DFT results

[r2SCAN] CuZn₅ (Pmma, No. 51): unscreened Drude plasma energy = 8.09 eV, lowest unscreened intraband plasma energy over electric-field directions = 7.99 eV, lowest plasmon frequency = 12.34 eV, negative of the ratio of the real to the imaginary part of the permittivity at 633 nm = 0.08, fraction of incident sunlight absorbed by an opaque specimen = 27 %, visible light transmittance of a 10 nm film = 9 %